First-principles data

Y2VB6 (P6/mmm) by r2SCAN meta-GGA (remark: metallic, and in good metals electrons carry most of the heat) → bulk over shear modulus 1.15, longitudinal sound speed 8.70 km/s, transverse sound speed 5.52 km/s, mean sound speed 6.07 km/s, Debye temperature 820 K, minimum lattice thermal conductivity 2.3 W/(m K)
La2CoAgC (P4/mmm) by r2SCAN meta-GGA (remark: metallic, and in good metals electrons carry most of the heat) → bulk over shear modulus 2.20, longitudinal sound speed 4.38 km/s, transverse sound speed 2.33 km/s, mean sound speed 2.60 km/s, Debye temperature 279 K, minimum lattice thermal conductivity 0.65 W/(m K)
BaAg2Zn4 (I4/mmm) by r2SCAN meta-GGA (remark: metallic, and in good metals electrons carry most of the heat) → bulk over shear modulus 2.20, longitudinal sound speed 3.66 km/s, transverse sound speed 1.94 km/s, mean sound speed 2.17 km/s, Debye temperature 241 K, minimum lattice thermal conductivity 0.58 W/(m K)
C8H10K2O10 (P21/c) by r2SCAN+rVV10 → bulk over shear modulus 1.93, longitudinal sound speed 4.98 km/s, transverse sound speed 2.76 km/s, mean sound speed 3.07 km/s, Debye temperature 430 K, minimum lattice thermal conductivity 1.3 W/(m K)
Ba2PdZn (R3m) by r2SCAN+rVV10 (remark: metallic, and in good metals electrons carry most of the heat) → bulk over shear modulus 2.81, longitudinal sound speed 2.40 km/s, transverse sound speed 1.18 km/s, mean sound speed 1.33 km/s, Debye temperature 118 K, minimum lattice thermal conductivity 0.24 W/(m K)
Sr2AgAl7 (P-4m2) by r2SCAN meta-GGA (remark: metallic, and in good metals electrons carry most of the heat) → bulk over shear modulus 1.65, longitudinal sound speed 5.53 km/s, transverse sound speed 3.21 km/s, mean sound speed 3.56 km/s, Debye temperature 378 K, minimum lattice thermal conductivity 0.85 W/(m K)
Mg3TaPt4 (P4/mmm) by r2SCAN meta-GGA (remark: metallic, and in good metals electrons carry most of the heat) → bulk over shear modulus 2.03, longitudinal sound speed 4.33 km/s, transverse sound speed 2.36 km/s, mean sound speed 2.64 km/s, Debye temperature 314 K, minimum lattice thermal conductivity 0.80 W/(m K)
PrSiP3 (Pna21) by r2SCAN meta-GGA → bulk over shear modulus 1.53, longitudinal sound speed 5.58 km/s, transverse sound speed 3.30 km/s, mean sound speed 3.65 km/s, Debye temperature 390 K, minimum lattice thermal conductivity 0.87 W/(m K)
Sr3Pt3Bi4 (I-43d) by r2SCAN+rVV10 (remark: metallic, and in good metals electrons carry most of the heat) → bulk over shear modulus 4.02, longitudinal sound speed 2.86 km/s, transverse sound speed 1.24 km/s, mean sound speed 1.40 km/s, Debye temperature 138 K, minimum lattice thermal conductivity 0.33 W/(m K)
Pd7InP2Te2 (I4/mmm) by r2SCAN meta-GGA (remark: metallic, and in good metals electrons carry most of the heat) → bulk over shear modulus 2.83, longitudinal sound speed 4.50 km/s, transverse sound speed 2.21 km/s, mean sound speed 2.48 km/s, Debye temperature 279 K, minimum lattice thermal conductivity 0.71 W/(m K)
MgMn4Si8O22 (P1) by r2SCAN+U → bulk over shear modulus 1.73, longitudinal sound speed 6.40 km/s, transverse sound speed 3.66 km/s, mean sound speed 4.06 km/s, Debye temperature 529 K, minimum lattice thermal conductivity 1.5 W/(m K)
LaY2Cu6 (P6/mmm) by r2SCAN meta-GGA (remark: metallic, and in good metals electrons carry most of the heat) → bulk over shear modulus 4.36, longitudinal sound speed 3.93 km/s, transverse sound speed 1.65 km/s, mean sound speed 1.86 km/s, Debye temperature 208 K, minimum lattice thermal conductivity 0.57 W/(m K)
AgCuAl2Te4 (I-42m) by r2SCAN+rVV10 → bulk over shear modulus 2.63, longitudinal sound speed 3.94 km/s, transverse sound speed 1.98 km/s, mean sound speed 2.22 km/s, Debye temperature 216 K, minimum lattice thermal conductivity 0.47 W/(m K)
La2Pd2Sn (P4/mbm) by r2SCAN meta-GGA (remark: metallic, and in good metals electrons carry most of the heat) → bulk over shear modulus 2.72, longitudinal sound speed 3.81 km/s, transverse sound speed 1.89 km/s, mean sound speed 2.12 km/s, Debye temperature 217 K, minimum lattice thermal conductivity 0.50 W/(m K)
ZrNb5C5 (C2/m) by r2SCAN meta-GGA (remark: metallic, and in good metals electrons carry most of the heat) → bulk over shear modulus 1.57, longitudinal sound speed 8.01 km/s, transverse sound speed 4.71 km/s, mean sound speed 5.22 km/s, Debye temperature 670 K, minimum lattice thermal conductivity 1.8 W/(m K)
UCl3·6H2O (P2/c) by r2SCAN+rVV10 → bulk over shear modulus 2.74, longitudinal sound speed 3.55 km/s, transverse sound speed 1.76 km/s, mean sound speed 1.98 km/s, Debye temperature 261 K, minimum lattice thermal conductivity 0.78 W/(m K)
TbCrO4 (I4_1/a) by r2SCAN+U → bulk over shear modulus 2.55, longitudinal sound speed 6.16 km/s, transverse sound speed 3.12 km/s, mean sound speed 3.50 km/s, Debye temperature 458 K, minimum lattice thermal conductivity 1.3 W/(m K)
Ba2TiO4 (I4/mmm) by r2SCAN meta-GGA → bulk over shear modulus 1.97, longitudinal sound speed 5.64 km/s, transverse sound speed 3.11 km/s, mean sound speed 3.46 km/s, Debye temperature 415 K, minimum lattice thermal conductivity 1.1 W/(m K)
La2MgIr4Si3 (P-4m2) by r2SCAN meta-GGA (remark: metallic, and in good metals electrons carry most of the heat) → bulk over shear modulus 3.27, longitudinal sound speed 4.58 km/s, transverse sound speed 2.14 km/s, mean sound speed 2.40 km/s, Debye temperature 273 K, minimum lattice thermal conductivity 0.72 W/(m K)
LaCo2GeN (Cmcm) by r2SCAN meta-GGA (remark: metallic, and in good metals electrons carry most of the heat) → bulk over shear modulus 1.72, longitudinal sound speed 5.42 km/s, transverse sound speed 3.10 km/s, mean sound speed 3.45 km/s, Debye temperature 418 K, minimum lattice thermal conductivity 1.1 W/(m K)
C7H11NO8Sr (P-1) by r2SCAN+rVV10 → bulk over shear modulus 2.51, longitudinal sound speed 4.84 km/s, transverse sound speed 2.47 km/s, mean sound speed 2.76 km/s, Debye temperature 394 K, minimum lattice thermal conductivity 1.2 W/(m K)
Mn11Pd21 (P4/mmm) by r2SCAN meta-GGA (remark: metallic, and in good metals electrons carry most of the heat) → bulk over shear modulus 2.55, longitudinal sound speed 4.83 km/s, transverse sound speed 2.45 km/s, mean sound speed 2.75 km/s, Debye temperature 333 K, minimum lattice thermal conductivity 0.90 W/(m K)
C23H28N2O5 (C2) by r2SCAN+rVV10 → bulk over shear modulus 2.25, longitudinal sound speed 3.53 km/s, transverse sound speed 1.86 km/s, mean sound speed 2.08 km/s, Debye temperature 300 K, minimum lattice thermal conductivity 0.94 W/(m K)
BaMg2MnSe4 (Cmcm) by r2SCAN+rVV10 → bulk over shear modulus 2.48, longitudinal sound speed 4.12 km/s, transverse sound speed 2.11 km/s, mean sound speed 2.37 km/s, Debye temperature 243 K, minimum lattice thermal conductivity 0.55 W/(m K)
Ta5Mo4Au (P4/mmm) by r2SCAN meta-GGA (remark: metallic, and in good metals electrons carry most of the heat) → bulk over shear modulus 3.35, longitudinal sound speed 4.69 km/s, transverse sound speed 2.17 km/s, mean sound speed 2.44 km/s, Debye temperature 283 K, minimum lattice thermal conductivity 0.76 W/(m K)
La4Mg3Ge (P4/mmm) by r2SCAN meta-GGA (remark: metallic, and in good metals electrons carry most of the heat) → bulk over shear modulus 1.86, longitudinal sound speed 3.73 km/s, transverse sound speed 2.09 km/s, mean sound speed 2.32 km/s, Debye temperature 222 K, minimum lattice thermal conductivity 0.45 W/(m K)
CaAlGe2 (P-3m1) by r2SCAN meta-GGA (remark: metallic, and in good metals electrons carry most of the heat) → bulk over shear modulus 1.47, longitudinal sound speed 5.36 km/s, transverse sound speed 3.20 km/s, mean sound speed 3.54 km/s, Debye temperature 376 K, minimum lattice thermal conductivity 0.83 W/(m K)
Sr2Ni2As2N (C2/m) by r2SCAN meta-GGA (remark: metallic, and in good metals electrons carry most of the heat) → bulk over shear modulus 1.95, longitudinal sound speed 4.52 km/s, transverse sound speed 2.49 km/s, mean sound speed 2.78 km/s, Debye temperature 311 K, minimum lattice thermal conductivity 0.75 W/(m K)
LaRhF6 (R-3) by r2SCAN meta-GGA → bulk over shear modulus 1.62, longitudinal sound speed 2.61 km/s, transverse sound speed 1.52 km/s, mean sound speed 1.68 km/s, Debye temperature 201 K, minimum lattice thermal conductivity 0.50 W/(m K)
BaMnIrO6 (P312) by r2SCAN+U → bulk over shear modulus 2.49, longitudinal sound speed 5.07 km/s, transverse sound speed 2.59 km/s, mean sound speed 2.90 km/s, Debye temperature 355 K, minimum lattice thermal conductivity 0.96 W/(m K)
ZrCoRhSn (F-43m) by r2SCAN meta-GGA (remark: metallic, and in good metals electrons carry most of the heat) → bulk over shear modulus 2.40, longitudinal sound speed 5.29 km/s, transverse sound speed 2.74 km/s, mean sound speed 3.07 km/s, Debye temperature 359 K, minimum lattice thermal conductivity 0.93 W/(m K)
LaY2Mg3Ir2Pd (Amm2) by r2SCAN meta-GGA (remark: metallic, and in good metals electrons carry most of the heat) → bulk over shear modulus 2.69, longitudinal sound speed 4.12 km/s, transverse sound speed 2.05 km/s, mean sound speed 2.31 km/s, Debye temperature 247 K, minimum lattice thermal conductivity 0.59 W/(m K)